G0W0 from r2SCAN run on cadmium metaarsenate (space group P-31m) finished: G₀W₀ onset energy for fast impact ionization by hot electrons = 10.66 eV, theoretical G₀W₀ bandgap Eg entering the impact ionisation rates = 4.86 eV, onset of fast hole impact ionization (II) in one-shot GW = 7.4 eV, G0W0 electron lifetime at 15 eV above the CBM = 5.60 fs
Boltzmann equation in r2SCAN run on scheelite gadolinium orthovanadate finished: relative coherence contribution to the lattice thermal conductivity at 300 K (r2SCAN) = 5.04 %, mode-averaged phonon linewidth normalized by frequency at 300 K with the r2SCAN meta-GGA = 1.7 %
Ziman's formula (on r2SCAN's electron-phonon coupling, with PBEsol's spin-orbit correction) run on Zr3Te2 (space group I4/mmm) finished: temperature coefficient of the phonon-limited resistivity at 300 K (r2SCAN, with any spin-orbit correction) = 0.350 % per K
r2SCAN meta-GGA run on K4Si23 clathrate(100) slab finished: surface energy γ = 0.71 J/m2
AMSET, without screening, in r2SCAN with spin-orbit coupling run on Zn2SiSe4 (space group I-42m), temperature: 600, carriers: holes, doping: 19 finished: p-type carrier mobility at 600 K computed with AMSET = 4 cm² V⁻¹ s⁻¹, AMSET thermopower at 600 K for 10¹⁹ cm⁻³ hole doping = 563 μV K⁻¹, peak thermoelectric power factor (PF) for holes calculated with AMSET at 600 K = 14.0 μW/(cm K²)
AMSET without the carriers' screening of phonons (r2SCAN's bands fitted to HSE06's, with spin-orbit coupling) run on Mg2SnGeP4 (space group I-4) finished: AMSET thermopower at n = 10¹⁹ cm⁻³ and T = 900 K = -485 μV K⁻¹, electron POP scattering rate at 900 K (undoped crystal) = 100.4 per ps, POP share of the total electron scattering rate at 900 K (pure crystal) = 86 %, n-type electrical conductivity from AMSET at a carrier density of 10¹⁹ cm⁻³ and T = 900 K = 31 S/cm
HSE06 hybrid DFT run on NaLiCrO4 (space group Cmcm) finished: κ_lat (a axis, 300 K, HSE06 BTE) = 2.24 W m⁻¹ K⁻¹, κL along b at 300 K (BTE, HSE06) = 1.56 W m⁻¹ K⁻¹, lattice part of the thermal conductivity parallel to c at 300 K (Boltzmann transport theory, HSE06 hybrid DFT) = 3.59 W m⁻¹ K⁻¹, HSE06 BTE mean free path Λ50 at 50% thermal conductivity accumulation at 300 K = 8.6 nm, HSE06-BTE average κ_lat at 300 K with no isotope scattering = 2.47 W m⁻¹ K⁻¹, HSE06-BTE ratio of four-phonon to total scattering for heat-conducting modes at T = 300 K = 17.0 %
r2SCAN+U run on Ba4CaCu2V4F28 (space group C2) finished: theoretical density = 4.39 g/cm3, energy above the lowest-energy combination of other phases = 23 meV atom⁻¹